Computed values

Calculations on a free-standing (001) film of 2 cation layers cut from polar orthorhombic (Pca21) Hf0.5Zr0.5O2 (polar axis c, Hf and Zr in alternate planes, in-plane lattice relaxed, with areas as cut, bare, faces named by its polarization as cut) with r2SCAN+rVV10 (remark: not checked against measurements) yield a polymorph energy of the bulk from which the slab was cut, measured from the monoclinic (P21/c) bulk of 39.3 meV per cation. Calculations on a free-standing slab model of the (011) surface of polar orthorhombic Pmn2_1 HfO2 containing 5 cation layers (bare slab, face polarity assigned from the unrelaxed cut, indices in the 3.4 × 5.1 × 3.8 Å basis) with r2SCAN+rVV10 (remark: not checked against measurements) yield a polymorph energy of the bulk from which the slab was cut, measured from the monoclinic (P21/c) bulk of 109.9 meV per cation. Calculations on a free-standing (111) film of 3 cation layers cut from polar orthorhombic (Pca21) ZrO2 (polar axis c, in-plane lattice relaxed, with areas as cut, bare, faces named by its polarization as cut) with r2SCAN+rVV10 (remark: not checked against measurements) yield a polymorph energy of the bulk from which the slab was cut, measured from the monoclinic (P21/c) bulk of 34.8 meV per cation.